When Ag2CdSiS4 [I-4] is calculated with derived from HSE06, and from the study of doping limits (r²SCAN, against HSE06's band edges), the span between the two doping limits is 1.15 eV.
We ran derived from HSE06, and from the study of doping limits (r²SCAN, against HSE06's band edges) on Al17P18H3 [#8] and found that its span between the two doping limits is 0.56 eV.